Q: What does DFT-r2SCAN give for a titanium–hydrogen defect pair (Ti_Hf–Hᵢ) in baddeleyite-type HfO₂ (net spin 0 μB at charge +1 and 1 μB at charge 0, in a metastable form at charge +1) (remark: this method missed its lab check)?
A: The E(+1/0) - E_VBM is 2.88 eV and the E_CBM - E(+1/0) is 1.71 eV.

Q: What does HSE06 on r²SCAN geometries give for an O atom (bonded to 2 In, 1 Ga and 1 Zn; 2.99 Å from the defect) at an O vacancy with one H 2.5 Å away (charge -1; as H on metal; the missing O was bonded to 3 In and 1 Ga; the metals nearest to the vacant site are Ga at 1.6 Å, In at 2.1 Å, In at 2.2 Å, In at 2.4 Å and In at 3.6 Å) in amorphous In-Ga-Zn oxide (In:Ga:Zn = 10:1:1) (remark: such values missed their lab check; a learned potential made the glass; the structure isn't a minimum in HSE06; metals trap two of the electrons, and in HSE06 such forms are almost never as stable as charge +1)?
A: The nuclear quadrupole coupling constant C_Q of ¹⁷O is -2.44 MHz.

Q: What does DFT-r2SCAN give for an aluminum–phosphorus defect pair (Al_Ge–P_Ge) in alpha-quartz GeO₂ (charge 0, C1 symmetry, local vibrational mode: the 7th highest of 12, in a phonon gap) (remark: may lie within the host's longitudinal optical band)?
A: The fraction of the mode's kinetic energy localized on the defect's Al atom is 0.36, the fractional contribution to the kinetic energy of the mode from one oxygen atom located 1.73 Å from the defect aluminum is 0.17, the fractional contribution to the kinetic energy of the mode from one oxygen atom located 1.74 Å from the defect aluminum is 0.15, the fraction of the mode's kinetic energy on a nearby Ge atom is 0.06 and the angle between the c axis and the displacement of the defect Al atom is 62 degrees.

Task: estimate the DFT-PBEsol result for niobium atoms randomly occupying nickel lattice sites in nickel silicide NiSi (No. 62) (3.1 per 100 lattice sites, or 6% of the Ni sites).
Answer: Fermi-level DOS per atom 0.33 states/(eV atom)